Calculated properties

According to r2SCAN+rVV10, triclinic Hg₆As₂IBr₂ (P1̄) has a mean atomic volume of 31 Å^3/atom.

At the r2SCAN+rVV10 level, rhombohedral SrTeCl₆ (R3̄) shows an average Bader volume of Sr of 19.4 Å^3, an average Bader volume of Te of 17.0 Å^3 and an average Bader volume of Cl of 32.0 Å^3.

At the DFT (r2SCAN) level, Sr2AlSn3 (Cm) shows an absorptive part of the interband relative permittivity at 3 eV of 16 and an absorptive part of the interband relative permittivity at 5 eV of 4.6.

According to r2SCAN shifted to the HSE06 gap, tetragonal ordered Ga₀.₇₅Al₀.₂₅P (I4̄2m) has a calculated onset–gap separation (E_onset − E_gap) of 0.92 eV, a direct absorption edge (α = 10 μm⁻¹) of 3.57 eV, an optical absorption coefficient for vertical transitions at a wavelength of 589 nm of 0.00 per μm and an ideal solar cell efficiency for a 0.5 μm thick absorber with direct absorption only of 6.0 %.

According to DFT (r2SCAN), monoclinic Mg₂Ag₅Au₅ (C2/m) has a ρ × λ (worst axis) of 13.2 ×10⁻¹⁶ Ω m².

According to DFT (r2SCAN), monoclinic Zr₂CuAuIn₂ (Pm) has an average Bader volume of Zr of 16.2 Å^3, an average Bader volume of Cu of 19.6 Å^3, an average Bader volume of Au of 27.9 Å^3 and an average Bader volume of In of 23.9 Å^3.

At the r2SCAN+rVV10 level, triclinic C₂₈H₂₈MnN₆O₁₂ (P1̄) shows a calculated band gap of 1.2 eV.

At the DFT (r2SCAN) level, monoclinic Na₂NpO₂Cl₄ (C2/m) shows a formation enthalpy of -2.2 eV/atom.

At the r2SCAN+rVV10 level, monoclinic Cs₂SiSe₄ (C2/m) shows a stiffness coefficient c11 of 34.8 GPa, a stiffness coefficient c12 of 7.8 GPa, a stiffness coefficient c13 of 12.0 GPa, a stiffness coefficient c22 of 32.7 GPa, a stiffness coefficient c23 of 6.4 GPa and a stiffness coefficient c33 of 30.8 GPa.

According to r2SCAN+rVV10, orthorhombic AgSeH (Aem2) has a me* of 0.37 m0.

At the r2SCAN+U level, NaCaUBr6 (P-31c) shows a magnetic moment per atom of 0.3 Bohr magnetons per atom.

According to DFT (r2SCAN), Ti2NiRh2CuAl2 (P-4m2) has an EFG tensor eigenvalue Vzz for Ti of -0.20 ×10²¹ V/m², a (Vxx − Vyy)/Vzz at the Ti site of 0.95, an absolute value of eQV_zz/h at the titanium nucleus of 1.22 MHz, a highest-frequency Ti NQR line of 0.236 MHz, an EFG tensor eigenvalue Vzz for Ni of -0.19 ×10²¹ V/m² and a (Vxx − Vyy)/Vzz at the Ni site of 0.10.

At the DFT (r2SCAN) level, orthorhombic Ca₄PdCu₃ (Pmm2) shows a stiffness coefficient c44 of 26.4 GPa, a stiffness coefficient c55 of 25.3 GPa and a stiffness coefficient c66 of 24.7 GPa.

At the DFT (r2SCAN) level, monoclinic LaRhIn (P2₁/m) shows a 5d-projected electron count per La site in the occupied bands of 2.1, a normalized first moment of the occupied La 5d projected density of states about EF of -2.32 eV, a 4f-projected electron count per La site in the occupied bands of 0.2, a normalized first moment of the occupied La 4f projected density of states about EF of -1.61 eV, a 4d-projected electron count per Rh site in the occupied bands of 8.4 and a normalized first moment of the occupied Rh 4d projected density of states about EF of -2.20 eV.

At the r2SCAN+rVV10 level, triclinic C₁₅H₁₄N₂O (P1̄) shows a mean atomic volume of 9 Å^3/atom.

At the DFT (r2SCAN) level, Ni2AuSe3 (P-3m1) shows a ħω_p of 2.69 eV, a Fermi velocity vF (rms) of 4.58 ×10⁵ m/s, a ρ0λ product of 34.8 ×10⁻¹⁶ Ω m², a minimum plasma energy ħω_p of 1.94 eV, a maximum plasma frequency of 3.00 eV and a ρ × λ (best axis) of 29.0 ×10⁻¹⁶ Ω m².